Computed values

Compound; Space group; System; Theory; Remark; net magnetization [μB/atom]
NbRuCoTi; #216; -; DFT (PBEsol); not the ground state; 0.37
MnCu₃Al₂; #123; -; PBEsol+SOC; not the ground state; 0.59
HfTiVTe₆; #156; (0001) in-plane biaxial strain of +1.6%, no out-of-plane cell relaxation; HSE06+D3(BJ); doubtful: the cells may be in different spin or electronic states, so their differences needn't come from the stated change; 0.12
Mn13Fe3; Amm2; +2.4% biaxial strain in the (100) plane; hybrid DFT (HSE06); doubtful: the run may have ended in a false, metastable or unconverged electronic or spin state; 2.58
CoPtCuAl₃; #25; -; WC; -; 0.23
HfCo₄Zn₂Ge; #123; cell parameters taken from HfRu₄Zn₂Ge; DFT (LDA); -; 0.00
C6H18Cr2N12; R-3; -1.6% uniaxial strain along [1-100]; DFT (r2SCAN); -; 0.16
SrCoPdO₆; #162; under uniaxial strain of +2% in the [0001] direction; HSEsol; doubtful; 0.11
FePd₈; #139; cell parameters taken from FeAu₈; DFT (PBEsol); -; 0.66
CrCo₅; #189; -; DFT (r2SCAN); doubtful; 0.77
Y₅FeAg₄; #123; -; hybrid DFT (HSE06); -; 0.30
NpCuAsO; #129; -; PBEsol+SOC; -; 0.68
Co₃Al; #123; -; DFT (LDA); -; 0.80
IrAgCoCu; #156; -; DFT (r2SCAN); -; 0.66
Hf₂VAl; #123; cell parameters taken from Hf₂VIn; DFT (r2SCAN); -; 0.46
Ba₂MnNiAs₂N; #1; parallel spin alignment; HISS; -; 0.29